Task: estimate the DFT-PBEsol result for Th2AgSi3 (P-6m2).
Answer: volume 20.7 Å³ per atom